When the intermediate in the aqueous cleavage of the Si-F bond of Si(SiH3)3-F (a cluster model of silicon after a halogen's etch) by acid hydrolysis with H3O⁺ (4 further explicit waters, etchant at 1 mol/L, associative path; at this point: adduct) is calculated with ωB97M-V/SMD//B3LYP-D4, the Si-F WBO (bond to leaving group) is 0.46, the IAO charge on the central Si atom is 0.48 e, the IAO charge on the leaving F is -0.59 e and the Si-O WBO (newly formed bond) is 0.17.

When the first intermediate in the aqueous cleavage of the Si-F bond of Si(SiH3)3-F (a cluster model of silicon after a halogen's etch) by water (2 further explicit waters, in pure water, associative path; at this point: adduct) is calculated with ωB97M-V/SMD//B3LYP-D4, the Si-F WBO (bond to leaving group) is 0.40, the IAO charge on the central Si atom is 0.74 e, the IAO charge on the leaving F is -0.67 e and the Si-O WBO (newly formed bond) is 0.51.